First-principles data

Calculations on the (11-20) facet of Co-Ni-Cu compound CoNiCu (space group P3m1) (3.7 Å thick film) with DFT-PBEsol yield an electronic density of states near the Fermi level (within about 0.2 eV) of 1.294 states/eV per atom, a spin polarization P close to the Fermi level of -73.14 % and a largest atomic spin magnetic moment of 1.922 μ_B. With DFT-PBE, we obtain for the (001) facet of W-Mo compound WMo2 (space group I4/mmm) (14.1 Å thick film) an electronic density of states near the Fermi level (within about 0.2 eV) of 0.765 states/eV per atom. Calculations on the (110) facet of Cr-In compound Cr2In (space group I4/mmm) (8.5 Å thick film) with DFT-PBEsol yield an electronic density of states near the Fermi level (within about 0.2 eV) of 0.747 states/eV per atom. With WC, we obtain for the Ti-Nb-Ru-Al compound TiNbRu4Al2 (space group R-3m) an electronic density of states near the Fermi level (within about 0.2 eV) of 0.543 states/eV per atom. Calculations on a (010)-oriented film of TiPtSi2 (titanium platinum silicide) (approximately 11 Å thick, indexed in the ordered unit cell, with Al on the outermost Si sites) with rVV10 yield an electronic density of states near the Fermi level (within about 0.2 eV) of 0.750 states/eV per atom. With vdW-DF-cx, we obtain for the (001) facet of Co-Ga compound CoGa2 (space group P4/mmm) (22.8 Å thick film) an electronic density of states near the Fermi level (within about 0.2 eV) of 0.556 states/eV per atom. Calculations on a (001)-oriented film of TaC (tantalum carbide) (thickness ≈ 9 Å, Zr substituted for the outermost Ta) with SCAN yield an electronic density of states near the Fermi level (within about 0.2 eV) of 0.234 states/eV per atom. Calculations on D022 NbAl3 (space group I4/mmm) with rVV10+SOC yield an electronic density of states near the Fermi level (within about 0.2 eV) of 0.133 states/eV per atom. With DFT-r2SCAN, we obtain for the (0001) facet of hcp Au (12.2 Å thick film) an electronic density of states near the Fermi level (within about 0.2 eV) of 0.293 states/eV per atom. With DFT (LDA), we obtain for the (100) facet of ZrTiSi2 (zirconium titanium silicide) (space group Pmn2_1) (5.6 Å thick film) an electronic density of states near the Fermi level (within about 0.2 eV) of 0.538 states/eV per atom. With DFT-PBEsol, we obtain for the (001) surface of W2MoSi6 (space group Fmmm) (20.4 Å film) an electronic density of states near the Fermi level (within about 0.2 eV) of 0.305 states/eV per atom. Calculations on the (010) facet of V-Pt-Ni compound VPtNi (space group Imm2) (5.5 Å thick film) with DFT-PBE yield an electronic density of states near the Fermi level (within about 0.2 eV) of 1.714 states/eV per atom.